Simulation summary

## Ru(0001), with a quarter layer of O in hcp hollows (2×2), reaction Ru(EtCp)2 → C14H17Ru* + H* (by C-H scission, on the surface's metal atoms; Ru(EtCp)2 = bis(ethylcyclopentadienyl)ruthenium) at a full inhibitor layer of (dimethylamino)trimethylsilane (bound by SiMe3(NMe2) → SiC3H9* + C2H6N*; 1.1 per nm²), 1.76 nm² cell, gas at 10 Pa
transition-state theory on r2SCAN+rVV10 results
remark: not checked against measurements; the inhibitors move aside, over an unknown barrier; with estimated vibrations
Arrhenius activation energy of the reaction from the adsorbed state (250 °C): 0.88 eV
log10 of the prefactor of the reaction from the adsorbed state in s⁻¹ (250 °C): 14.1
log10 of the rate constant of the reaction from the adsorbed state in s⁻¹ (250 °C): 5.6
log10 of the reverse rate constant in s⁻¹ (250 °C): 5.0
log10 of the reaction probability per collision (250 °C): -4.1

## clean Mo(110) surface, reaction C9H13O3Si* + H2 → SiPh(OMe)3 + H* at a full inhibitor layer of trimethoxy(phenyl)silane (bound by SiPh(OMe)3 → SiC9H13O3* + ½ H2; 1.3 per nm²), surface cell area 1.54 nm², p = 10 Pa
transition-state theory on r2SCAN+rVV10 results
remark: this method missed its lab check on layers' densities and losses; a barrierless path may exist
Arrhenius activation energy of the reaction from the adsorbed state (250 °C): 0.34 eV
log10 of the prefactor of the reaction from the adsorbed state in s⁻¹ (250 °C): 12.2
log10 of the rate constant of the reaction from the adsorbed state in s⁻¹ (250 °C): 8.9
log10 of the reverse rate constant in s⁻¹ (250 °C): 5.4
log10 of the reaction probability per collision (250 °C): -26.1

## bare Co(0001), reaction CoCp2 → C10H9Co* + H* (by C-H scission; CoCp2 = bis(cyclopentadienyl)cobalt) at a full inhibitor layer of butanethiol (bound by BuSH → C4H9S* + ½ H2; 6.1 per nm²), less one molecule per cell,, 1.47 nm² cell, gas at 10 Pa
transition-state theory on rev-vdW-DF2//r2SCAN+rVV10 results
remark: not checked against measurements; a higher saddle may lie on the way; an unconfirmed saddle; its electronic state is in doubt; with estimated vibrations
Arrhenius activation energy of the reaction from the adsorbed state (250 °C): 1.20 eV
log10 of the rate constant of the reaction from the adsorbed state in s⁻¹ (250 °C): -0.4

## bare TiN(100), reaction [C5H7O2]* + Ru(cymene)(chd) → [C5H7O2]Ru(cymene)* + chd (Ru(cymene)(chd) = (1,3-cyclohexadiene)(p-cymene)ruthenium) at a full inhibitor layer of acetylacetone (enol) (bound by Hacac → C5H7O2* + ½ H2; 3.4 per nm²), 1.78 nm² cell, gas at 10 Pa
transition-state theory on rev-vdW-DF2//r2SCAN+rVV10 results
remark: not checked against measurements; from a constrained structure, not a true saddle; its electronic state is in doubt; with estimated vibrations
Arrhenius activation energy of the reaction from the adsorbed state (250 °C): 5.56 eV
log10 of the rate constant of the reaction from the adsorbed state in s⁻¹ (250 °C): -40.9

## OH-terminated amorphous HfO2 (6.7 OH nm⁻²), reaction O-H* + GaMe3 → O-GaMe2* + CH4 (GaMe3 = trimethylgallium) at a full inhibitor layer of (dimethylamino)trimethylsilane (bound by SiMe3(NMe2) + H* → SiC3H9* + C2H7N; 2.5 per nm²), less one molecule per cell,, surface cell area 1.19 nm², p = 10 Pa
transition-state theory on ωB97M-V//r2SCAN+rVV10 results
remark: not checked against measurements; one patch of a glass that a learned potential made; with estimated vibrations
Arrhenius activation energy of the reaction from the adsorbed state (250 °C): 0.52 eV
log10 of the rate constant of the reaction from the adsorbed state in s⁻¹ (250 °C): 8.1
log10 of the reverse rate constant in s⁻¹ (250 °C): -8.1
Arrhenius activation energy of desorption of the gaseous product (250 °C): 0.20 eV
log10 of the rate constant of desorption of the gaseous product in s⁻¹ (250 °C): 10.7
log10 of the reaction probability per collision (250 °C): -0.8

## bare W(110), reaction C8H10N* + H2O → PhNMe2 + OH* at a full inhibitor layer of N,N-dimethylaniline (bound by PhNMe2 → C8H10N* + ½ H2; 2.0 per nm²), 1.48 nm² cell, gas at 10 Pa
transition-state theory on r2SCAN+rVV10 results
remark: this method missed its lab check on layers' densities and losses; a higher saddle may lie on the way; a lower path may exist
Arrhenius activation energy of the reaction from the adsorbed state (250 °C): 1.24 eV
log10 of the prefactor of the reaction from the adsorbed state in s⁻¹ (250 °C): 9.9
log10 of the rate constant of the reaction from the adsorbed state in s⁻¹ (250 °C): -2.0
log10 of the reverse rate constant in s⁻¹ (250 °C): 2.0
log10 of the reaction probability per collision (250 °C): -14.9

## clean Rh(111) surface, reaction [C4H9S]* + Hf(NMe2)4 → NMe2* + [C4H9S]Hf(NMe2)3 (Hf(NMe2)4 = tetrakis(dimethylamido)hafnium) at a full inhibitor layer of butanethiol (bound by BuSH → C4H9S* + ½ H2; 7.0 per nm²), surface cell area 0.99 nm², p = 10 Pa
transition-state theory on rev-vdW-DF2//r2SCAN+rVV10 results
remark: not checked against measurements; a surface atom is drawn up, over an unknown barrier; an inhibitor lifts off the surface, over an unknown barrier; from a constrained structure, not a true saddle; its electronic state is in doubt; r2SCAN+rVV10's magnetism here may be an artefact; with estimated vibrations
Arrhenius activation energy of the reaction from the adsorbed state (250 °C): 3.56 eV
log10 of the rate constant of the reaction from the adsorbed state in s⁻¹ (250 °C): -25.9
log10 of the reaction probability per collision (250 °C): -41.9

## OH-terminated amorphous SiO2 (4.1 OH nm⁻²), reaction C6H15Si* + H2 → C6H16Si + H* at a full inhibitor layer of butyl(dimethylamino)dimethylsilane (bound by SiMe2(nBu)(NMe2) + H* → SiC6H15* + C2H7N; 2.1 per nm²), surface cell area 1.45 nm², p = 10 Pa
transition-state theory on ωB97M-V//r2SCAN+rVV10 results
remark: r2SCAN+rVV10 missed its lab check on layers' densities and losses; one patch of a glass that a learned potential made; the slab has a lower form
Arrhenius activation energy of the reaction from the adsorbed state (250 °C): 2.68 eV
log10 of the rate constant of the reaction from the adsorbed state in s⁻¹ (250 °C): -14.5
log10 of the reverse rate constant in s⁻¹ (250 °C): -0.5
log10 of the reaction probability per collision (250 °C): -28.9

## OH-terminated amorphous Al2O3 (7.2 OH nm⁻²), reaction O-H* + MoO2(acac)2 → O-MoO2(acac)* + Hacac (MoO2(acac)2 = bis(acetylacetonato)dioxomolybdenum) at a full inhibitor layer of (dimethylamino)trimethylsilane (bound by SiMe3(NMe2) + H* → SiC3H9* + C2H7N; 2.7 per nm²), less one molecule per cell,, surface cell area 1.11 nm², p = 10 Pa
transition-state theory on ωB97M-V//r2SCAN+rVV10 results
remark: not checked against measurements; crowded by its periodic images; one patch of a glass that a learned potential made; the slab has a lower form; with estimated vibrations
Arrhenius activation energy of the reaction from the adsorbed state (250 °C): 1.01 eV
log10 of the rate constant of the reaction from the adsorbed state in s⁻¹ (250 °C): 3.4

## disordered RuO2 layer on Ru(0001), with 3.8 OH per nm² (a model of ruthenium's native oxide), carrying the product of O-H* + MoOF4 → O-MoOF3* + HF, reaction MoOF3* + H2 → MoHOF2* + HF, surface cell area 1.57 nm², p = 10 Pa
transition-state theory on optB88-vdW//r2SCAN+rVV10 results
remark: not checked against measurements; its electronic state is in doubt; one patch of a glass that a learned potential made
Arrhenius activation energy of the reaction from the adsorbed state (250 °C): 1.55 eV
log10 of the rate constant of the reaction from the adsorbed state in s⁻¹ (250 °C): -4.9
log10 of the reverse rate constant in s⁻¹ (250 °C): 8.3
log10 of the reaction probability per collision (250 °C): -17.3

## clean Cu(100) surface, reaction [C4H9S]* + MoCl5 → Cl* + [C4H9S]MoCl4 at a full inhibitor layer of butanethiol (bound by BuSH → C4H9S* + ½ H2; 5.9 per nm²), less one molecule per cell,, surface cell area 1.01 nm², p = 10 Pa
transition-state theory on optB88-vdW//r2SCAN+rVV10 results
remark: not checked against measurements; from a constrained structure, not a true saddle; the adsorbed precursor is ionized, so this holds only at about one per cell; the reference layer relaxed to a lower form; the top may be a constrained point on the way into the layer; with estimated vibrations
Arrhenius activation energy of the reaction from the adsorbed state (400 °C): 0.50 eV
log10 of the rate constant of the reaction from the adsorbed state in s⁻¹ (400 °C): 8.4

## amorphous Si3N4 with 4.3 NH2 and 4.3 NH per nm², carrying the product of N-H* + CoCp2 → N-Co(C5H5)* + CpH, reaction Co(C5H5)* + H2 → CoH(C5H5)* + H* (with that H on an atom that held the fragment), surface cell area 1.16 nm², p = 10 Pa
transition-state theory on ωB97M-V//r2SCAN+rVV10 results
remark: not checked against measurements; a bond of the adsorbed molecule is much longer than in the gas; includes a rearrangement of the surface; its edge-sharing tetrahedra may be unusually reactive; one patch of a glass that a learned potential made; the precursor's own reaction is doubtful; the reference surface relaxed to a lower form; the slab has a lower form
Arrhenius activation energy of the reaction from the adsorbed state (250 °C): 0.68 eV
log10 of the rate constant of the reaction from the adsorbed state in s⁻¹ (250 °C): 6.7
log10 of the forward rate per site in s⁻¹, ignoring the reverse reaction (250 °C): -2.2